With HSE06, we obtain for AlPdZr₂ [No. 123] (remark: doubtful) a Fermi velocity averaged over the Fermi surface of 4.504 10⁵ m/s.
Calculations on anti-CdCl2-type CY₂ with SG4 yield a Fermi velocity averaged over the Fermi surface of 2.154 10⁵ m/s.
Calculations on CoMoTaTi [No. 216] with PBEsol yield a Fermi velocity averaged over the Fermi surface of 3.214 10⁵ m/s, a polycrystalline shear modulus in the Voigt-Reuss-Hill approximation of 99.44 GPa, a Young's modulus (Voigt–Reuss–Hill average) of 258.9 GPa, a C11 of 390.2 GPa, a C12 of 131.3 GPa and a C44 of 83.27 GPa.
Calculations on HfN [No. 194] with vdW-DF-cx (remark: doubtful) yield a Fermi velocity averaged over the Fermi surface of 5.360 10⁵ m/s.
With HISS, we obtain for Ba₂CuPt [No. 160] (remark: doubtful) a Fermi velocity averaged over the Fermi surface of 4.292 10⁵ m/s.
Calculations on AuCa₂Ga [No. 123] with LDA (remark: doubtful) yield a Fermi velocity averaged over the Fermi surface of 5.476 10⁵ m/s.
Calculations on AgCuScY [No. 216] with HSE06 (remark: doubtful) yield a Fermi velocity averaged over the Fermi surface of 5.340 10⁵ m/s.
Calculations on L12 FePd₃ [No. 221] with PBEsol (remark: doubtful) yield a Fermi velocity averaged over the Fermi surface of 2.740 10⁵ m/s.
With r2SCAN+D3(BJ), we obtain for ScPo [P63/mmc] (remark: doubtful) a Fermi velocity averaged over the Fermi surface of 2.911 10⁵ m/s.
With optPBE-vdW, we obtain for CuLaPdY [No. 216] (remark: doubtful) a Fermi velocity averaged over the Fermi surface of 3.759 10⁵ m/s.
Calculations on NiRh [No. 141] with r2SCAN yield a Fermi velocity averaged over the Fermi surface of 2.678 10⁵ m/s.
Calculations on Sr2PdZn [R3m] with r2SCAN (remark: doubtful) yield a Fermi velocity averaged over the Fermi surface of 4.737 10⁵ m/s.